Simulation summary

[PET-MAD-S 1.6 (machine-learned potential)] ordered Ba0.5Sr0.5Ge3 (Fm-3m, cubic): lowest optical-branch frequency at the BZ center (negative for an imaginary mode) = -166.1 cm-1